Calculated properties

Compound	Space group	System	Method	Remark	Result
Au2(SeO3)2(SeO4)	Cmc2_1	V_Au	r2SCAN+rVV10 with HSE06 band edges	-	number of unpaired electrons (q = +1) 0.00; number of unpaired electrons (q = -1) 2
Ca6HfO8	Fm-3m	V_O, site 24e at 0.22 0 0, in the growth that favours it most	r2SCAN with HSE06 band edges	further charges may be stable	defect formation energy at mid-gap -0.01 eV
Sn3(PO4)2	P21/c	(001) surface, ending in Sn over O, from the bulk band edges	HSE06	-	ionisation energy 6.3 eV
Ba5Ga2Al3Sn (10-10) surface	P-6m2	Al termination above Ba2Sn	r²SCAN	-	work function φ 2.7 eV
NiCu7	Fm-3m	dilute V solute	r²SCAN	it replaces Cu	E_sol at the solubility limit 1.30 eV; misfit volume ΔV 3.1 Å³ per solute atom; solute magnetic moment 1.5 μB
double perovskite Sr2YbSbO6 (010) surface	-	O termination above O and SrO, from the bulk band edges	r²SCAN	-	E_vac − E_CBM 5.0 eV
YPt5Al2 (103) surface	I4/mmm	Al termination above Pt	r²SCAN	-	work function φ 4.6 eV
BaZn2O3	Immm	Tm on Ba's site, in the growth that favours it most	r2SCAN with HSE06 band edges	-	defect formation energy at mid-gap 1.44 eV
CaY2O4 (100) surface	Pnma	half a plane of Ca termination above O, O, Y, YO, O, O, YO, Y, O, O, 2 Ca and O	r²SCAN	-	surface energy 1.1 J/m²
K2AuSb (310) surface	Cmcm	Sb termination above 2 K	r2SCAN+rVV10	-	surface energy 0.5 J/m²
In2AlSb3	I-4m2	In_i	r2SCAN+rVV10 with HSE06 band edges	-	(+1/0) CTL above the VBM 0.93 eV; (+1/0) CTL below the CBM 0.00 eV
inverse perovskite Sr3GeO	Pnma	O_Ge, in the growth that favours it most	r2SCAN+rVV10 with HSE06 band edges	further charges may be stable	formation energy (charge +2, Fermi level at VBM) 1.94 eV; formation energy (charge +1, Fermi level at VBM) 1.63 eV; formation energy (charge 0, Fermi level at VBM) 1.95 eV
C6H5K2NaO7	P-1	F on O's site, site 2i at 0.41 0.09 0.2, in equilibrium with the phases into which the crystal would decompose	r2SCAN+rVV10 with HSE06 band edges	-	formation energy (charge +1, Fermi level at VBM) -0.90 eV; formation energy (charge 0, Fermi level at VBM) 1.80 eV; formation energy (charge -1, Fermi level at VBM) 4.57 eV
Mn2RuSn (112) surface	I-4m2	Mn2RuSn termination above Mn2RuSn	r²SCAN	-	outward relaxation of surface Sn atoms relative to the slab center 0.27 Å; outward relaxation of surface Mn atoms relative to the slab center 0.00 Å; outward relaxation of surface Ru atoms relative to the slab center -0.22 Å
BaRh2Ge4S6 (100) surface	Pbca	S termination above Ge	r²SCAN	-	surface energy 0.8 J/m²
ScZrIn2 (100) surface	P4/mmm	2 In termination above ScZr and, on the other side, ScZr termination above 2 In	r²SCAN	-	mean surface energy γ 1.49 J/m²; directionally averaged mean tensile surface stress f 0.6 N/m